Computed values

The reaction O-H* + AlEt3 → O-AlEt2* + C2H6 (AlEt3 = triethylaluminium) on amorphous SiO2 with 4.1 OH/nm² (A = 1.45 nm² per cell) was studied in r2SCAN+rVV10 (remark: one patch of a glass that a learned potential made; the slab has a lower form), where its Bader charge of the reacting O atom at the transition state equals -1.49 e, its Bader charge of the reacting H atom at the transition state equals 0.52 e, its Bader charge of the reacting Al atom at the transition state equals 2.40 e and its Bader charge of the reacting C atom at the transition state equals -0.64 e.

The reaction Mo(CO)6 → Mo(CO)5* + CO at a full inhibitor layer of bis(dimethylamino)dimethylsilane (bound by SiMe2(NMe2)2 + H* → SiC4H12N* + C2H7N; 1.8 per nm²) on amorphous Al2O3 with 7.2 OH/nm² (A = 1.11 nm² per cell) was studied in r2SCAN+rVV10 (remark: one patch of a glass that a learned potential made; the slab has a lower form), where its Bader charge of the reacting O atom at the transition state equals -1.40 e, its Bader charge of the reacting Mo atom at the transition state equals 1.48 e and its Bader charge of the reacting C atom at the transition state equals 1.11 e.

The reaction HfCl4 → HfCl3* + Cl* at a full inhibitor layer of butylphosphonic acid (bound by BuPO3H2 + OH* → PC4H10O3* + H2O; 3.3 per nm²) on amorphous HfO2 with 6.7 OH per nm² (1.19 nm² cell) was studied in r2SCAN+rVV10 (remark: one patch of a glass that a learned potential made), where its Bader charge of the reacting O atom at the transition state equals -1.31 e and its Bader charge of the reacting Cl atom at the transition state equals -0.75 e.

The reaction O-[C6H11]* + MoCl5 → O-MoCl4* + [C6H11]Cl at a full inhibitor layer of 3-hexyne (bound by hexyne + H* → C6H11*; 2.7 per nm²), less one molecule per cell, on amorphous TiO2 with 4.1 OH/nm² (A = 1.46 nm² per cell) was studied in r2SCAN+rVV10 (remark: an unconfirmed saddle; one patch of a glass that a learned potential made), where its Bader charge of the reacting O atom at the transition state equals -1.00 e, its Bader charge of the reacting C atom at the transition state equals 0.18 e, its Bader charge of the reacting Mo atom at the transition state equals 2.08 e and its Bader charge of the reacting Cl atom at the transition state equals -0.14 e.

Within r2SCAN+rVV10, the reaction OMe* + H* → MeOH (ligand's removal by adsorbed hydrogen; following MeOH → OMe* + H*) on Ru(0001) surface, no adsorbates or surface termination groups (A = 1.01 nm² per surface cell) is found to have a Bader charge of the reacting O atom at the transition state of -1.03 e and a Bader charge of the reacting H atom at the transition state of 0.09 e.

The reaction O-H* + HfCl4 → O-HfCl3* + HCl at a full inhibitor layer of ethanol (bound by EtOH + OH* → C2H5O* + H2O; 4.7 per nm²), less one molecule per cell, on amorphous Ta2O5 with 4.7 OH per nm² (1.27 nm² cell) was studied in r2SCAN+rVV10 (remark: one patch of a glass that a learned potential made; the slab has a lower form), where its Bader charge of the reacting O atom at the transition state equals -1.31 e, its Bader charge of the reacting H atom at the transition state equals 0.46 e, its Bader charge of the reacting Hf atom at the transition state equals 2.56 e and its Bader charge of the reacting Cl atom at the transition state equals -0.50 e.

The reaction [CH3O3S]* + Ru(tmm)(CO)3 → [CH3O3S]Ru(tmm)(CO)2* + CO (Ru(tmm)(CO)3 = tricarbonyl(trimethylenemethane)ruthenium) at a full inhibitor layer of methanesulfonic acid (bound by MeSO3H → CH3SO3* + ½ H2; 5.4 per nm²) on bare (111) face of copper (A = 1.48 nm² per cell) was studied in r2SCAN+rVV10 (remark: an unconfirmed saddle; the reference layer relaxed to a lower form), where its Bader charge of the reacting O atom at the transition state equals -1.39 e, its Bader charge of the reacting Ru atom at the transition state equals 0.87 e and its Bader charge of the reacting C atom at the transition state equals 1.15 e.

The etch step HF(g) → F (on 1 Zr) + H (on 1 O) (HF splitting its H-F bond, starting over Zr and O) on fluorinated monoclinic ZrO2(-111), with 18.0 F per nm² (simulation cell of 1.33 nm²) was studied in r2SCAN+rVV10 (remark: the surface is metastable, as it has a lower form; charges from the smooth valence density), where its Bader charge of the reacting O atom at the transition state equals -1.36 e, its Bader charge of the reacting Zr atom at the transition state equals 2.81 e, its Bader charge of the reacting F atom at the transition state equals -0.67 e and its Bader charge of the reacting H atom at the transition state equals 0.71 e.

Within r2SCAN+rVV10, the reaction O-H* + MoCl5 → O-MoCl4* + HCl on Cu2O(100) surface bearing 5.6 bridging OH groups per nm², representing the native oxide of copper (A = 1.43 nm² per cell) is found to have a Bader charge of the reacting O atom at the transition state of -1.14 e, a Bader charge of the reacting H atom at the transition state of 0.42 e, a Bader charge of the reacting Mo atom at the transition state of 1.95 e and a Bader charge of the reacting Cl atom at the transition state of -0.44 e.

Within r2SCAN+rVV10, the reaction O-H* + MoCp2H2 → O-MoH2(C5H5)* + CpH (MoCp2H2 = bis(cyclopentadienyl)dihydridomolybdenum) on β-phase Si3N4(0001) covered by 6.0 OH and 6.0 NH per nm² (A = 1.50 nm² per cell) (remark: the slab has a lower form) is found to have a Bader charge of the reacting O atom at the transition state of -1.58 e, a Bader charge of the reacting H atom at the transition state of 0.13 e and a Bader charge of the reacting Mo atom at the transition state of 1.48 e.